* Ag4 Sn1 in I4/m, tetragonal: WC calculated band gap 0.00 eV
* Ca1 Cu1 La1 Te3 in P21/m, monoclinic: DFT-r2SCAN calculated band gap 0.68 eV
* SrTe2 in Pnma, Se substituting for Te (8-fold site), 6.25% Se: DFT-r2SCAN calculated widest gap near the Fermi level 0.633 eV, calculated gap between filled and empty levels 0.633 eV
* Bi1 F5 Ni1 in C2/c, monoclinic, oxygen substitutional on fluorine (O(F)) (site 1 of 3), site fraction 1/20: DFT-HSE06 (remark: not the ground state) lattice constant a 9.171 Å, lattice constant b 6.680 Å, lattice constant c 7.703 Å, mean distance from the doped site to its 2 nearest neighbours 1.920 Å, change in volume per atom -0.250 %
* Nb1 Ni4 Rh1 in F-43m, cubic: DFT-r2SCAN density of states within about 0.4 eV of the Fermi level 1.085 states/eV per atom
* Si1 Ti5 in Cmmm, orthorhombic, (100) slab, film 7.8 angstroms in thickness: BEEF-vdW density of states within about 0.2 eV of the Fermi level 1.345 states/eV per atom
* Ag1 Cu4 Ge3 La2 in P-4m2, tetragonal, neutral vacancy on the lanthanum sublattice (V(La)), 30-atom host supercell: r2SCAN+SOC density of states within about 0.4 eV of the Fermi level 0.383 states/eV per atom
* Sn1 Ta2 in I4/mmm, tetragonal: r2SCAN+SOC volume 18.9 Å³/atom
* As1 Cu1 O1 Sr2 in P21/m, monoclinic: DFT-HSE06 energy of formation -1.54 eV/atom
* O6 Ta2 Zn1 in Imm2, orthorhombic, sulfur substitutional on oxygen (S(O)) (site 2 of 3), site fraction 1/24: DSH calculated widest gap near the Fermi level 3.488 eV, calculated gap between filled and empty levels 3.488 eV; vs experiment: undoped O6 Ta2 Zn1 (Pbcn): band gap 4.36 eV
* As1 C2 In1 V4 in P-6m2, hexagonal, (11-20) slab, film 7.6 angstroms in thickness: DFT-PBEsol surface energy 2.56 J/m2
* Ni2 Ti1 in P63/mmc, hexagonal, (10-10) slab, film 8.1 angstroms in thickness: DFT-r2SCAN calculated band gap 0.00 eV
* As2 Ga1 Y6 in P-62m, hexagonal: DFT-PBEsol (remark: without LO-TO splitting) top optical phonon 202 cm-1
* Pt1 S10 Sn4 in P-3m1, trigonal, selenium substitutional on sulfur (Se(S)) (site 3 of 5), site fraction 1/30: HSE06+D3(BJ) calculated widest gap near the Fermi level 1.572 eV, calculated gap between filled and empty levels 1.572 eV
* Ca2 Fe1 La1 O6 in R-3, rhombohedral, neutral lanthanum antisite on the calcium site (La(Ca)), 40-atom host supercell: DFT-PBEsol (remark: not the ground state) net spin moment of the cell 11 μB, largest spin moment on one atom 2.182 μB
* Be1 Se1 Te3 Zn3 in Cm, monoclinic, (010) slab, film 10.3 angstroms in thickness: r2SCAN+D4 ionization energy 5.58 eV
* K1 O3 Ru1 in P21/c, monoclinic, (010) slab, film 8.2 angstroms in thickness: DFT-r2SCAN ionization energy 4.85 eV
* Ni1 P1 Sc1 in Pnma, orthorhombic, (100) slab, film 9.4 angstroms in thickness: DFT (LDA) density of states within about 0.2 eV of the Fermi level 0.602 states/eV per atom
* Nb3 Ti3 Zr1, (001) slab, ≈15-Å-thick layer with the outermost Zr substituted by Ta, indices in the ordered crystal's lattice basis: DFT-HSE06 calculated band gap 0.00 eV
* ordered Mg0.25Hg0.25Zn0.5S in Cm, monoclinic: r2SCAN+D4 hole mass (harmonic mean over directions) 0.635 m_e
* La8 P1 Sb1 Te6 in C2/m, monoclinic: PET-MAD-S 1.6 (machine-learned potential) shear modulus (Hill average) 26.97 GPa, Young's modulus (Hill average) 69.72 GPa, highest zone-centre vibration of the computed cell 217.1 cm⁻¹, energy of mixing from La4PTe3 and La4SbTe3 in the R-3m structure 2.455 meV/atom, Poisson's ratio (Hill average) 0.293, longitudinal speed of sound in a polycrystal 3.810 km/s
* As5 Ge1 Sc8 in I-4, tetragonal, neutral vacancy on the scandium sublattice (V(Sc)) (site 2 of 2), 28-atom host supercell: DFT-HSE06 density of states within about 0.4 eV of the Fermi level 0.647 states/eV per atom
* B2 Ga2 In1 P5 in R3m, rhombohedral: DFT-r2SCAN hole mass (harmonic mean over directions) 0.329 m_e
* Hf2 N2 Zr1 in R3m, rhombohedral, (11-20) slab, film 11.2 angstroms in thickness: DFT-HSE06 (remark: doubtful: it includes the strain energy of another functional's geometry) surface energy 2.35 J/m2
* Ag8 Cu1 in P-1, triclinic, (100) slab, film 9.4 angstroms in thickness: DFT-PBEsol density of states within about 0.2 eV of the Fermi level 0.271 states/eV per atom
* ordered Mg0.5Cd0.5S0.5Se0.5 in Pmc21, orthorhombic: DFT-PBEsol volume 25.3 Å³/atom
* Ba1 Ge2 Mg4 Si1 in P4/mmm, tetragonal, neutral germanium interstitial (Ge(i)), 32-atom host supercell: r2SCAN+SOC density of states within about 0.4 eV of the Fermi level 0.202 states/eV per atom
* Hf4TiN5 in I4/m: MS1 calculated band gap 0.00 eV
* Al1 As3 B1 Ga1 in Imm2, orthorhombic: DFT-HSE06 calculated band gap 1.39 eV
* Au9Sn in C2/m, (100) surface, 9.3 Å film: SevenNet-l3i5 (machine-learned potential) surface energy 0.76 J/m2
* Ag1 Cu1 in P4/nmm, tetragonal: vdW-DF-C09 (remark: doubtful: it includes the strain energy of another functional's geometry) energy of formation 0.05 eV/atom
* Ge1 Hf1 N4 Si1 in Cm, monoclinic: DFT-HSE06 calculated widest gap near the Fermi level 3.078 eV, calculated gap between filled and empty levels 3.078 eV